First-principles data

According to r²SCAN+D3(BJ), Zr3S3Se2Te (Cm) (-1.5% biaxial strain in the (001) plane) has a longest Se bond length in the first coordination shell of 2.703 Å and an out-of-plane strain ε⊥ for the (001) orientation of 0.739 %.